First-principles data

HSE06 ΔSCF on r2SCAN+rVV10 geometries gives an F atom (bonded to Mo; accepting an H bond from O) of intact adsorbed MoF6 on hydroxylated (-111) facet of m-HfO2 bearing 2.3 terminal and 2.3 bridging OH groups plus 2.3 adsorbed H2O per nm² (coverage = 0.76/nm2) (remark: its lab check passed, but had no case like this; a bond of the surface opens; less sure, as electrons probably drifted into a level that the hole pulls down) a F 1s binding energy (referenced to the vacuum level of the adsorbate-free surface, calibrated to one measured line) of 690.25 eV.